Li2RaGeSe4 in I-42m, +1.6% biaxial strain in the (001) plane
functional: PBEsol
remark: without LO-TO splitting
maximum zone-center phonon frequency (no LO-TO splitting): 282 cm-1

Ta3W6NbNi2 in Immm
functional: PET-OMat-S (machine-learned potential)
isotropic shear modulus μ (Hill approximation): 76.08 GPa
Young's modulus (Voigt–Reuss–Hill average): 205.9 GPa
Poisson's ratio (Hill): 0.353
polycrystalline P-wave velocity: 4.575 km s⁻¹
polycrystalline transverse sound velocity: 2.181 km s⁻¹
Debye temperature derived from elastic moduli: 289.5 K

YZn2 in P-62m
functional: LDA
density of states within about 0.2 eV of the Fermi energy: 0.836 states/eV per atom

BaGa2 in Fd-3m
functional: PBEsol+D3(BJ)
mean atomic volume: 22.6 Å^3/atom

ScHfP2 in P4/mmm
functional: BEEF-vdW
Debye temperature derived from elastic moduli: 435.1 K

PdLiIn2 in Fm-3m
functional: r2SCAN
remark: without LO-TO splitting
maximum zone-center phonon frequency (no LO-TO splitting): 309 cm-1

V2MoTe6 in C2/m, -1.5% uniaxial strain along [010]
functional: rVV10
theoretical bandgap energy: 0.00 eV

Cs5AgI4 in I4/mmm
functional: PET-MAD-S 1.6 (machine-learned potential)
bulk modulus: 8 GPa

NiBiTe in P3m1
functional: r2SCAN+rVV10
mean atomic volume: 23.6 Å^3/atom

Mn2CoZn in P4mm
functional: PBEsol+SOC
density of states within about 0.2 eV of the Fermi energy: 1.087 states/eV per atom
maximum spin magnetic moment on a single atom: 3.284 Bohr magnetons
magnitude of the largest atomic orbital magnetic moment: 0.040 Bohr magnetons

GeSn2 in P3m1, +1.5% uniaxial strain along [0001]
functional: PBEsol
remark: without LO-TO splitting
maximum zone-center phonon frequency (no LO-TO splitting): 216 cm-1

Mg5TiSn2 in C222
functional: PBEsol
formation energy per atom: -0.11 eV/atom

rutile iridium(IV) oxide
functional: mBEEF
density of states within about 0.2 eV of the Fermi energy: 0.484 states/eV per atom

Ti2NbWN2 in P4mm
functional: PBEsol
basal-plane resistivity scaling figure of merit (ρ_0λ): 6.273 10⁻¹⁶ Ω m²
ρλ product along [001]: 39.27 10⁻¹⁶ Ω m²
Poisson's ratio (Hill): 0.295
polycrystalline P-wave velocity: 6.434 km s⁻¹
polycrystalline transverse sound velocity: 3.470 km s⁻¹
Debye temperature derived from elastic moduli: 502.8 K

InAlPAs in Pmm2, +2% biaxial strain in the (001) plane
functional: r2SCAN
remark: without LO-TO splitting
maximum zone-center phonon frequency (no LO-TO splitting): 386 cm-1

famatinite (Cu3SbS4), -2% uniaxial strain along [100]
functional: PBEsol
lowest optical-branch frequency at the BZ center (negative for an imaginary mode): 73.95 cm-1

NbRuAs in F-43m
functional: r2SCAN
bulk modulus: 198 GPa

YMo5 in P4/mmm, on the lattice of ScMo5
functional: LDA
density of states within about 0.2 eV of the Fermi energy: 0.758 states/eV per atom

ZrTaSnS6 in P3m1
functional: HISS
theoretical bandgap energy: 0.00 eV

Ti3Mg2 in R-3m, -0.8% biaxial strain in the (0001) plane
functional: LDA (VWN)
density of states within about 0.2 eV of the Fermi energy: 1.569 states/eV per atom
spin polarization near the Fermi level: 2.14 %
maximum spin magnetic moment on a single atom: 0.575 Bohr magnetons

KGdTe2 in R-3m
functional: PBEsol
maximum spin magnetic moment on a single atom: 6.955 Bohr magnetons

Rb2TaNbS6 in Imm2
functional: TM
remark: doubtful: the cells may differ in a second way, such as a distortion that only some of them made, so their differences needn't come from the stated change
mean atomic volume: 26.3 Å^3/atom

Zr2Ag3 in P4/nmm, +1% biaxial strain in the (100) plane
functional: r2SCAN
lowest optical-branch frequency at the BZ center (negative for an imaginary mode): 53.25 cm-1

Ga3AlSb3As in Cm
functional: HISS
bulk modulus: 64 GPa

Ti2NbTe2 in I4/mmm
functional: rVV10
density: 6.494 g/cm3
nearest-neighbor distance averaged over all atoms: 2.881 Å
unit cell dimension a: 3.527 Å
c-axis length: 18.24 Å
⟨d⟩ from the Ti site to its 9 NNs: 2.912 Å

K2Ca2I5Br in Amm2
functional: r2SCAN
mean atomic volume: 39.2 Å^3/atom

InAl3N4 in P3m1, at 16 GPa
functional: r2SCAN
remark: without LO-TO splitting
maximum zone-center phonon frequency (no LO-TO splitting): 907 cm-1

CdN6 in C2, +1.2% uniaxial strain along [100]
functional: SevenNet-l3i5+D3(BJ) (machine-learned potential)
mean atomic volume: 13.9 Å^3/atom

LaPdZn2 in R3m
functional: optB88-vdW
formation energy per atom: -0.55 eV/atom

wurtzite CdTe in P63mc, +0.5% uniaxial strain along [0001]
functional: optB88-vdW
lowest optical-branch frequency at the BZ center (negative for an imaginary mode): 27.67 cm-1

YTaB4 in P6/mmm, on the lattice of YVB4
functional: optB88-vdW
density of states within about 0.2 eV of the Fermi energy: 0.142 states/eV per atom

InGa4AlNSb5 in Cm
functional: r2SCAN
mean atomic volume: 26.3 Å^3/atom